Simulation summary

* orthorhombic LiC(101)/cubic Si(100) heterointerface, lattice match 3: r²SCAN+rVV10 with HSE06 band edges valence band step from Si to LiC -3.28 eV, conduction band step from Si to LiC 0.244 eV
* hexagonal CuI(0001)A/rhombohedral Al2O3(0001) heterointerface, lattice match 2: r²SCAN+rVV10 with HSE06 band edges valence band step from Al2O3 to CuI 2.80 eV, conduction band step from Al2O3 to CuI -2.80 eV